## trigonal strontium tetrafluoroborate [P3̄m1], electron carriers
r2SCAN + spin-orbit coupling results
Seebeck coefficient at 900 K and a carrier concentration of 1e+18 cm⁻³: -598 μV/K
Seebeck coefficient at 900 K and a carrier concentration of 1e+19 cm⁻³: -400 μV/K
Seebeck coefficient at 900 K and a carrier concentration of 1e+20 cm⁻³: -211 μV/K
Seebeck coefficient at 900 K and a carrier concentration of 1e+21 cm⁻³: -74 μV/K